Q: What does r2SCAN+rVV10 give for a free-standing (100) film of 7 cation layers cut from tetragonal (P42/nmc) HfO2 (indexed on a 3.6 × 3.6 × 5.2 Å cell, bare) (remark: this method missed its lab check)?
A: The change from the bulk in the spacing between cation layers 1 and 2 (counted from the surface, mean of both faces) is -29.6 %, the change from the bulk in the spacing between cation layers 2 and 3 (counted from the surface, mean of both faces) is 24.4 % and the change from the bulk in the spacing between cation layers 3 and 4 (counted from the surface, mean of both faces) is -6.1 %.

Q: What does ωB97M-V/C-PCM//B3LYP-D4 with no outer waters give for the aqueous half-reaction [CrO2(OH)2] + 2 H2O + 3 H⁺ + 3 e⁻ ⇌ [Cr(OH)3(H2O)3] (remark: the same calculation in ωB97M-V/SMD missed its lab check)?
A: The standard reduction potential vs SHE is 1.26 V.

Q: What does transition-state theory on ωB97M(2)//PBE0-D3(BJ) with Lindemann falloff give for the gas-phase reaction CH2C(OH)CHCO → CH2CCCO + H2O (remark: the same calculation in ωB97M-V missed its lab check on main-group rates)?
A: The log10 of the rate constant in s⁻¹ (300 °C, in 100 Pa of N2) is -11.2.

Q: What does rev-vdW-DF2 give for SiMe3(NHSiMe3) adsorbed on bare W(110) (coverage 0.88 per nm², reacted: split into Si2C5H16N (on W) and CH3 (on W), 1 Si-C bond opened) (remark: the same calculation in r2SCAN+rVV10 missed its lab check; other products may be lower)?
A: The reactive adsorption energy from the gas (negative if exothermic) is -2.09 eV.